{"compound": "clean Ru(0001) vs. amorphous Al2O3 with 7.2 OH/nm²", "system": "initial uptake of trimethylaluminium with no inhibitor, precursor pressure of 10 Pa", "method": "transition-state theory on r2SCAN+rVV10 (no better than guessing on published processes)", "remark": "this method missed its lab check on sticking probabilities; first steps on ideal surfaces, not a film's selectivity; one patch of a glass that a learned potential made; the slab has a lower form; this approach missed its lab check on selectivity; uptake on Ru(0001) may be too high", "log10 of the uptake rate on Ru(0001) over that on Al2O3 (150 °C)": 0.0, "log10 of the uptake rate on Ru(0001) over that on Al2O3 (250 °C)": 0.0, "log10 of the uptake rate on Ru(0001) over that on Al2O3 (350 °C)": 0.0}